DFT results

| formula | case | method | remark | mean radius R1 of the first coordination shell of Ge [Å] | minimum nearest-neighbour distance of Ge [Å] | longest bond length around Ge [Å] | Ge off-centering distance [Å] | ⟨dNN⟩ of the replaced atom in the pure host [Å] |
|---|---|---|---|---|---|---|---|---|
| anatase TiO2 (I41/amd) with Ge/(Ge+Ti) = 1.56% (4.6×10²⁰ cm⁻³) | periodically repeated neutral impurity with -42m point symmetry, at the pure host's r2SCAN lattice constants | r2SCAN | not checked against measurements | 1.894 | 1.891 | 1.896 | 0.00 | 1.951 |